DFT results

rev-vdW-DF2//r²SCAN+rVV10 gives the reaction O-H* + HfCp(NMe2)3 → O-Hf(C5H5)(NMe2)2* + HNMe2 (HfCp(NMe2)3 = (cyclopentadienyl)tris(dimethylamido)hafnium) at a full inhibitor layer of butylphosphonic acid (bound by BuPO3H2 + OH* → PC4H10O3* + H2O; 3.4 per nm²) on a-SiO2 with a surface OH coverage of 4.1 per nm² (1.45 nm² of surface per supercell) (remark: not checked against measurements; one patch of a glass that a learned potential made; the separated products may be too high; the slab has a lower form) a ΔE_r for non-interacting reactants going to non-interacting products of 0.57 eV. RPBE//rev-vdW-DF2 gives SiH2N(CH3)2* → SiHN(CH3)2* + H* on the Si-terminated tetragonal WSi2(112) surface (remark: not checked against measurements; the surface itself rearranges) an energy change of the surface reaction, each species adsorbed on its own of -0.12 eV. r²SCAN+rVV10//rev-vdW-DF2 gives the reaction MoH2(EtCp)2* + H* → MoH2(EtCp)* + EtCpH* on Mo(110) (EtCpH: 1-ethylcyclopentadiene) (remark: this method puts whole depositions too far uphill) an energy change of the surface reaction, each species adsorbed on its own of 0.30 eV. r²SCAN+rVV10//rev-vdW-DF2 gives the reaction Sc(acac)3* → Sc(acac)2* + acac* on Al/Sc-terminated Al3Sc(111) (acac: acetylacetonate) (remark: this method puts whole depositions too far uphill) an energy change of the surface reaction, each species adsorbed on its own of 0.10 eV. rev-vdW-DF2 gives the reaction NbCp2* + H* → Nb(Cp)* + CpH* on Si-terminated NbSi2(10-12) (remark: this method puts whole depositions too far uphill) an energy change of the surface reaction, each species adsorbed on its own of -1.17 eV. r²SCAN+rVV10//rev-vdW-DF2 predicts that the elementary step CH3C(O)CHC(O)O* + * → CH3C(CH)O* + CO2* on Cu(111) (remark: not checked against measurements) has an energy change of the surface reaction, each species adsorbed on its own of 0.41 eV. optB88-vdW//rev-vdW-DF2 gives the RuH(PF3)4* → Ru(PF3)4* + H* step on ruthenium/silicon-terminated CsCl-type RuSi(110) (remark: this method puts whole depositions too far uphill) an energy change of the surface reaction, each species adsorbed on its own of -0.54 eV. rev-vdW-DF2//r²SCAN+rVV10 gives the etch step (*Si)SiF3 + *Ge-F → *Si + *Ge + SiF4(g) (SiF4 leaving, with a neighbour's F; once the site has reacted with 2 F2; Ge in place of one of the site's Si neighbours) on Si(100)-(2×1), with one F on each dimer atom (1.18 nm² cell) (remark: r2SCAN+rVV10 missed its lab check on desorption) a net reaction energy after product desorption of -0.20 eV and a product desorption energy of 0.31 eV. r²SCAN+rVV10//rev-vdW-DF2 gives the reaction Hf(N(CH3)2)2(NH2)* → Hf(N(CH3)2)(NH2)* + N(CH3)2* on Hf/N-terminated HfN(100) (remark: this method puts whole depositions too far uphill; the program warned about an electronic state) an energy change of the surface reaction, each species adsorbed on its own of 0.21 eV. RPBE//rev-vdW-DF2 gives the H-transfer step from adsorbed CH3N(CH3)CHCN(CH3)CH3 to the Co(0001) surface, CH3N(CH3)CHCN(CH3)CH3* → CH3N(CH2)CHCN(CH3)CH3* + H* (remark: not checked against measurements) an energy change of the surface reaction, each species adsorbed on its own of 0.13 eV. r²SCAN+rVV10//rev-vdW-DF2 predicts that *Al(N(CH3)2)3Cl → *Al(N(CH3)2)2Cl + *N(CH3)2 on RhAl(110) (Al/Rh termination) (remark: this method puts whole depositions too far uphill) has an energy change of the surface reaction, each species adsorbed on its own of -0.34 eV. RPBE//rev-vdW-DF2 predicts that the reaction cyclo[CH2CH2CH2CH2CH2CH2]* → cyclo[CH2CH2CH2CH2CH2CH]* + H* on Si-terminated TiSi(210) (axes b < c < a) (remark: not checked against measurements) has an energy change of the surface reaction, each species adsorbed on its own of 0.84 eV. r²SCAN+rVV10//rev-vdW-DF2 gives the reaction CH2NH* → CH2* + NH* on Al-terminated Al3Ti(110) (remark: not checked against measurements) an energy change of the surface reaction, each species adsorbed on its own of -1.20 eV. HSE06-D3(BJ)//r²SCAN+rVV10 gives the reaction C (second layer) + Si (top layer) → C (top layer) + Si (second layer) (direct exchange between the top two layers; the two bonded atoms swap places directly, with no adatom or vacancy to help) on Cl-terminated Si(001)-(2×1) (slab model with a 2.36 nm² lateral cell) (remark: not checked against measurements) a reaction energy, E(products) − E(reactants) of 1.31 eV. rev-vdW-DF2 gives the reaction hfac* + O* → CF3C(O)CC(CF3)O* + OH* on Rh(111) (hfac: hexafluoroacetylacetonate) (remark: not checked against measurements) an energy change of the surface reaction, each species adsorbed on its own of 0.48 eV. HSE06-D3(BJ)//r²SCAN+rVV10 predicts that the reaction [C3H7O]* + MoO2Cl2 → Cl* + [C3H7O]MoO2Cl at a full inhibitor layer of isopropanol (bound by iPrOH + OH* → C3H7O* + H2O; 3.6 per nm²) on a-Al2O3 with a surface OH coverage of 7.2 per nm² (1.11 nm² of surface per supercell) (remark: not checked against measurements; one patch of a glass that a learned potential made; the slab has a lower form) has a ΔE_r for non-interacting reactants going to non-interacting products of 0.19 eV. RPBE//rev-vdW-DF2 predicts that the H-transfer step from adsorbed CH3CH(CH3)CH3 to the Ru(0001) surface, CH3CH(CH3)CH3* → CH3C(CH3)CH3* + H* (remark: not checked against measurements) has an energy change of the surface reaction, each species adsorbed on its own of 0.67 eV. rev-vdW-DF2 on r²SCAN+rVV10 geometries predicts that the reaction Si-H + H2 → Si-H + H2 of one molecule with one Si-H bond in hydrogenated amorphous silicon nitride (SiN:H) with 20% H (modelled as Si44N62H26) (at one 1.48 Å bond picked as typical, with the attacked Si bonded to 1 H and 3 N, and the leaving H to 1 Si) (remark: the same calculation in r2SCAN+rVV10 missed its lab check on reaction energies; the glass is a bond-switching model; an exchange, so it measures only a rearrangement of the glass) has a net reaction energy (zero at infinitely separated molecule and glass, byproduct evolved as free gas, exothermic negative) of 0.00 eV. RPBE//rev-vdW-DF2 predicts that CH2CHCH* dissociation to CHCHCH* + H* on the TiN(100) surface exposing both N and Ti (remark: not checked against measurements) has an energy change of the surface reaction, each species adsorbed on its own of 1.05 eV. PBE0-D3(BJ) on r²SCAN+rVV10 geometries gives the reaction P-O + H2 → P-H + H-O of one molecule with one P-O bond in borophosphosilicate glass with three B and two P to 14 Si (modelled as Si28B6P4O75) (at one 1.56 Å bond picked for a low transition state, with the attacked P bonded to 4 O, and the leaving O to 1 P and 1 Si at an angle of 152° to the bond) (remark: the same calculation in r2SCAN+rVV10 missed its lab check on reaction energies; the glass is a bond-switching model; other bonds change too) a product-state energy with the free molecule plus empty glass as the zero of energy (negative = more stable) of 0.43 eV. r²SCAN+rVV10//rev-vdW-DF2 predicts that the reaction Ru(CH3NC(CH3)NCH2)(Me-amd)(CO)2* → Ru(Me-amd)(CO)2* + CH3NC(CH3)NCH2* on Al-terminated RuAl(100) (Me-amd: N,N'-dimethylacetamidinate) (remark: this method puts whole depositions too far uphill) has an energy change of the surface reaction, each species adsorbed on its own of -1.38 eV. rev-vdW-DF2 on r²SCAN+rVV10 geometries gives the reaction Si-O + HCl → Si-Cl + H-O of one molecule with one Si-O bond in fluorosilicate glass (SiOF) with 7% F (modelled as Si36F8O68) (at one 1.6 Å bond picked as typical, with the attacked Si bonded to 3 O and 1 F, and the leaving O to 2 Si at an angle of 136° to the bond) (remark: the same calculation in r2SCAN+rVV10 missed its lab check on reaction energies; the glass is a bond-switching model) a product-state energy with the free molecule plus empty glass as the zero of energy (negative = more stable) of 0.67 eV. rev-vdW-DF2 predicts that SiI3N(C(CH3)(NCH3))(CH3)* → Me-amd* + SiI3* on Ni-terminated δ-Ni2Si(100) (b < a < c) (Me-amd: N,N'-dimethylacetamidinate) (remark: not checked against measurements; a lower, chelated state may have been missed) has an energy change of the surface reaction, each species adsorbed on its own of -1.75 eV. RPBE//r²SCAN+rVV10 gives the reaction C5H5* + H* → CpH (ligand's removal by adsorbed hydrogen; following CpH → C5H5* + H*) on bare Ir(111) (1.02 nm² cell) (remark: not checked against measurements) an energy of reaction to the separated products of 0.89 eV, a ΔE_rxn (adsorbed products, before desorption) of 0.44 eV and a desorption energy of the gaseous product of 0.45 eV.